Calculated properties

Compound & Case & Theory & Remark & Result \\
\hline
amorphous SiO2 with 4.1 OH per nm² & C atom (in C16H41HfN4; bonded to 3 H and C; C-C 1.53 Å; one of 7 alike) of reacted Hf(NEt2)4 (turned into C16H41HfN4 (with H from the slab, on O)), coverage 0.34 per nm² & HSE06 ΔSCF on r2SCAN+rVV10 geometries & its lab check passed, but had no case like this; one small patch, and a learned potential made the glass; the surface is metastable, as it has a lower form; other products may be lower & C 1s core-electron binding energy (CEBE) from the adsorbate-free substrate's vacuum level on a scale anchored to one measured line 290.25 eV \\
bare Mo(110) surface & C atom (bonded to 2 O and C, and to Mo of the surface) of intact adsorbed tBuCOOH, coverage 0.89 per nm² & PBEsol ΔSCF on r2SCAN+rVV10 geometries & its lab check passed, but had no case like this & C 1s binding energy (referenced to the Fermi level, calibrated to one measured line) 286.57 eV \\
Ru(0001) slab with an ordered (2×2) overlayer of O adatoms in threefold hcp positions (¼ monolayer) & C atom (in C9H15Pt; bonded to 3 H and Pt; one of 3 alike) of the adsorbed product of the step Pt(MeCp)Me3 → C9H15Pt* + H* (Pt(MeCp)Me3 dissociates at a C-H bond of the ring's methyl), coverage 0.99 per nm² & RPBE ΔSCF on r2SCAN+rVV10 geometries & its lab check passed, but had no case like this; the product may have lower forms; a charge-transfer final state, so the main line may lie higher & C 1s binding energy (referenced to the Fermi level, calibrated to one measured line) 284.08 eV \\